Simulation summary

Crystal  Space group  Case  Theory  Remark  Result
InMg₂Pt₂Zn  P4̄m2  at 8 GPa  HSE06  -  density of states N(E) averaged over approximately EF ± 0.2 eV 0.316 states/eV per atom
CrFeIr2  Pmmm  -  AM05  doubtful: it relaxed to a cell whose proportions differ from the given one's by over 8%  density of states N(E) averaged over approximately EF ± 0.2 eV 1.041 states/eV per atom; ⟨vF⟩ 3.349 10⁵ m/s; spin polarisation near the Fermi level 0.78 %; max. atomic spin moment ms 2.208 Bohr magnetons
Sc4AgNi2Mg  R-3m  -  BLYP  -  density of states N(E) averaged over approximately EF ± 0.2 eV 0.833 states/eV per atom
Ge₂Pd₂Y  P4/nmm  -  r²SCAN+rVV10  -  density of states N(E) averaged over approximately EF ± 0.2 eV 0.465 states/eV per atom
HfNiSi₂V₂  R3̄m  on the lattice of TiV2NiSi2  optB88-vdW  -  density of states N(E) averaged over approximately EF ± 0.2 eV 0.987 states/eV per atom
AlIr₂SnZr₂  P6̄m2  -  r2SCAN  -  density of states N(E) averaged over approximately EF ± 0.2 eV 0.613 states/eV per atom
Au5Al  P4/mmm  -0.8% biaxial strain in the (001) plane  r²SCAN+D3(BJ)  -  density of states N(E) averaged over approximately EF ± 0.2 eV 0.268 states/eV per atom
Co₃Ni₄  I4/mmm  at 2 GPa  r2SCAN  -  density of states N(E) averaged over approximately EF ± 0.2 eV 0.887 states/eV per atom; spin polarisation near the Fermi level -71.74 %; max. atomic spin moment ms 1.904 Bohr magnetons
FeGa₆Ge₂  P6̄2m  -  optPBE-vdW  -  density of states N(E) averaged over approximately EF ± 0.2 eV 0.453 states/eV per atom
FeMn₄Ni₄Pt  P4mm  -  HISS  -  density of states N(E) averaged over approximately EF ± 0.2 eV 0.194 states/eV per atom; spin polarisation near the Fermi level 14.74 %; max. atomic spin moment ms 4.180 Bohr magnetons
lanthanum hexaboride  Pm3̄m  on the lattice of CaB6  HSE06  -  density of states N(E) averaged over approximately EF ± 0.2 eV 0.107 states/eV per atom
ordered Ba₀.₅Ca₀.₅CuAs  P3̄m1  -  r²SCAN+D3(BJ)  -  density of states N(E) averaged over approximately EF ± 0.2 eV 0.104 states/eV per atom